Simulation summary

* V_O filled by two H in amorphous In-Ga-O, In:Ga = 1:2: DFT-HSE06 (remark: a learned potential made the glass; not checked against measurements) std. dev. of ΔE$_r$ per H over sites, vacancy filled from H$_2$ gas, charge 0 when empty and 0 when filled, Fermi level at the conduction band minimum 0.14 eV, std. dev. of ΔE$_r$ per H over sites, vacancy filled from H$_2$ gas, charge +2 when empty and 0 when filled, Fermi level at the conduction band minimum 0.50 eV
* doubly H-occupied O vacancy in low-density a-InGaZnO$_4$, ρ = 5.53 g cm⁻³: DFT-HSE06 (remark: a learned potential made the glass; not checked against measurements) std. dev. of ΔE$_r$ per H over sites, vacancy filled from H$_2$ gas, charge 0 when empty and 0 when filled, Fermi level at the conduction band minimum 0.34 eV, std. dev. of ΔE$_r$ per H over sites, vacancy filled from H$_2$ gas, charge +2 when empty and 0 when filled, Fermi level at the conduction band minimum 0.38 eV
* V_O+2H complex in a-InGaZnO (In:Ga:Zn = 1:1:2): DD-PBE0 (remark: a learned potential made the glass; not checked against measurements) std. dev. of ΔE$_r$ per H over sites, vacancy filled from H$_2$ gas, charge 0 when empty and 0 when filled, Fermi level at the conduction band minimum 0.20 eV, std. dev. of ΔE$_r$ per H over sites, vacancy filled from H$_2$ gas, charge +2 when empty and 0 when filled, Fermi level at the conduction band minimum 0.25 eV
* V_O+2H complex in a-InGaZnO (In:Ga:Zn = 1:2:1): DFT-HSE06 (remark: a learned potential made the glass; not checked against measurements) std. dev. of ΔE$_r$ per H over sites, vacancy filled from H$_2$ gas, charge 0 when empty and 0 when filled, Fermi level at the conduction band minimum 0.13 eV, std. dev. of ΔE$_r$ per H over sites, vacancy filled from H$_2$ gas, charge +2 when empty and 0 when filled, Fermi level at the conduction band minimum 0.27 eV
* O vacancy holding one H in amorphous In-Zn oxide (In:Zn = 1:1): HSE06 (relaxed in HSE06) (remark: a learned potential made the glass; not checked against measurements) std. dev. of ΔE$_r$ per H over sites, vacancy filled from H$_2$ gas, charge 0 when empty and +1 when filled, Fermi level at the conduction band minimum 0.32 eV, std. dev. of ΔE$_r$ per H over sites, vacancy filled from H$_2$ gas, charge +2 when empty and +1 when filled, Fermi level at the conduction band minimum 0.37 eV
* O vacancy holding one H in amorphous In-Ga oxide (In:Ga = 1:5): DFT-HSE06 (remark: a learned potential made the glass; not checked against measurements) std. dev. of ΔE$_r$ per H over sites, vacancy filled from H$_2$ gas, charge 0 when empty and +1 when filled, Fermi level at the conduction band minimum 0.37 eV, std. dev. of ΔE$_r$ per H over sites, vacancy filled from H$_2$ gas, charge +2 when empty and +1 when filled, Fermi level at the conduction band minimum 0.62 eV
* V_O filled by two H in amorphous Ga-Zn-O, Ga:Zn = 1:5: DD-PBE0 (remark: a learned potential made the glass; not checked against measurements) std. dev. of ΔE$_r$ per H over sites, vacancy filled from H$_2$ gas, charge 0 when empty and 0 when filled, Fermi level at the conduction band minimum 0.30 eV, std. dev. of ΔE$_r$ per H over sites, vacancy filled from H$_2$ gas, charge +2 when empty and 0 when filled, Fermi level at the conduction band minimum 0.39 eV
* an O vacancy holding two H in amorphous In-Ga-Zn oxide (In:Ga:Zn = 2:1:3): HSE06 (relaxed in HSE06) (remark: a learned potential made the glass; not checked against measurements) std. dev. of ΔE$_r$ per H over sites, vacancy filled from H$_2$ gas, charge 0 when empty and 0 when filled, Fermi level at the conduction band minimum 0.36 eV, std. dev. of ΔE$_r$ per H over sites, vacancy filled from H$_2$ gas, charge +2 when empty and 0 when filled, Fermi level at the conduction band minimum 0.24 eV
* V_O filled by two H in amorphous In-Zn-O, In:Zn = 1:5: HSE06 (relaxed in HSE06) (remark: a learned potential made the glass; not checked against measurements) std. dev. of ΔE$_r$ per H over sites, vacancy filled from H$_2$ gas, charge 0 when empty and 0 when filled, Fermi level at the conduction band minimum 0.13 eV, std. dev. of ΔE$_r$ per H over sites, vacancy filled from H$_2$ gas, charge +2 when empty and 0 when filled, Fermi level at the conduction band minimum 0.20 eV